DFT results

At the r²SCAN level, BeTe (F-43m) (in tension along [100], other stresses relaxed) (remark: not checked against measurements; in r2SCAN an instability sets in before the peak) shows an engineering tensile strain at the peak stress of 47.5 %.
At the r²SCAN level, IrAl3 (P63/mmc) (Na3As-type structure, in tension along [0001], other stresses relaxed) (remark: not checked against measurements) shows an engineering tensile strain at the peak stress of 15 %.